Calculated properties

Ga<sub>2</sub>In<sub>2</sub>BNP<sub>4</sub> in Cm, no. 8 by DFT-HSE06 -> energy of mixing from Ga4BNP4 and In4BNP4 in the Cm structure 36.37 meV/atom